Simulation summary

Cs4CeY3Se8 in R-3m; r2SCAN+rVV10; mean electron mass 0.55 electron masses
Ag2 Al1 Ba1 S4 in I222; r2SCAN; states at the Fermi level per eV per atom of its element (Ag 4d) 0.39; states at the Fermi level per eV per atom of its element (Ba 5d) 0.054; states at the Fermi level per eV per atom of its element (Al 3p) 0.039; states at the Fermi level per eV per atom of its element (S 3p) 0.56
γ-MoC; r2SCAN; unscreened plasma energy of free electrons 4.17 eV; least unscreened plasma energy over polarisations 3.76 eV; lowest plasmon 14.92 eV; sunlight absorbed by an opaque piece 52 %; daylight through a 10 nm film 20 %; width of hyperbolic range 0.02 eV
Br7 La2 Rb1 in Cmmm; r2SCAN+rVV10; electrons per atom (filled shells, Rb 4p) 6.0; band centre from the valence band top (filled shells, Rb 4p) -10.11 eV; electrons per atom (filled shells, La 5d) 1.6; electrons per atom (filled shells, La 4f) 0.2; band centre from the valence band top (filled shells, La 4f) -1.42 eV; electrons per atom (filled shells, Br 4p) 5.4
In2 S3 in C2/m; r2SCAN; mean electron mass 0.65 electron masses
Br6 Hg1 Ru1 in C2/m; r2SCAN+rVV10; volume 29.0 Å³ per atom
In1 Nb2 Ta2 in C2/m; r2SCAN; electrons per atom (filled shells, Ta 5d) 3.9; band centre from the Fermi level (filled shells, Ta 5d) -1.96 eV; electrons per atom (filled shells, Nb 4d) 4.3; band centre from the Fermi level (filled shells, Nb 4d) -1.77 eV; electrons per atom (filled shells, In 5s) 1.0; band centre from the Fermi level (filled shells, In 5s) -6.52 eV
F7 Rh1 Y1 in P2$_{1}$/c; r2SCAN; energy of formation -2.93 eV per atom